Calculated properties

Task: estimate the SCAN result for Ba$_4$C$_4$BrCl [C2] (remark: doubtful: it includes the strain energy of another functional's geometry).
Answer: ΔE$_{mix}$ vs. C2/c Ba$_2$C$_2$Br and C2/c Ba$_2$C$_2$Cl 2.061 meV per atom